{"compound": "monoclinic zirconia", "space_group": "P2_1/c, no. 14", "system": "vacancy–Ta complex (V_O–Ta_Zr), charge -1, on the O site with 4 Zr at 2.15 to 2.27 Å, atom: Zr with 6 O at 2.11 to 2.23 Å, 2.1 Å from the defect", "method": "r2SCAN ΔSCF", "remark": "such values missed their lab check, which had only other elements", "initial-state part of the Zr 3d shift (relative to the perfect crystal) [eV]": -0.69}